DFT results

| Crystal | Symmetry | System | lab value | Theory | Computed bandgap energy [eV] |
|---|---|---|---|---|---|
| ZrO2 | P42/nmc | -2.4% biaxial strain in the (001) plane | unstrained ZrO2 (tetragonal, P42/nmc): band gap = 5.8 eV | GW (G0W0@PBE) | 5.72 |